Crystal & Space group & Method & Remark & Enthalpy of formation [eV/atom] \\
\hline
Li2NbOsS6 & R-3 & rSCAN & doubtful: it includes the strain energy of another functional's geometry & -0.75 \\